[PBEsol] (001) face of silicon (2×1 structure, rest of the surface covered with H), band of the umbrella of SiH3 bonded to Ge (mixed with the umbrella of SiH3 bonded to Si; one mode per cell) at the reacting site after the step Si2H6(g) → SiH3* + SiH3* (at neighbouring atoms of two dimers in one row (bare Si and bare Ge)), 2.4 nm² supercell (remark: not checked against measurements; the product may have lower forms; rough, from few k-points): IIR per cell (in-plane, x + y) = 6.7 km/mol
[PBEsol] amorphous SiO₂ surface carrying 4.1 × 10¹⁴ OH/cm², band of the antisymmetric Si-O stretch of O bonded to two Si (mixed with the Si-O stretch of OH bonded to Si; the lower in wavenumber of 2 such; one mode per cell) at the reacting site after the step O-H* + O-SiMe2(NMe2)* → (O)2SiMe2* + HNMe2 (earlier: SiMe2(NMe2)2 binds at O-H and loses NMe2 as HNMe2), 1.5 nm² supercell (remark: not checked against measurements; one small patch, and a learned potential made the glass; the product may have lower forms): absolute IR intensity A per cell (E-field perpendicular to the surface) = 8.2 km/mol
[PBEsol] β-Si3N4(0001) with 6.0 NH2 and 6.0 NH per nm², band of the symmetric N-H stretch of NH2 bonded to Si (2 modes per cell) at the reacting site after the step N-H* + Hf(NEtMe)4 → N-Hf(NEtMe)3* + HNEtMe, 1.5 nm² cell (remark: not checked against measurements; the product may have lower forms; rough, from few k-points): IIR per cell (in-plane, x + y) = 200 km/mol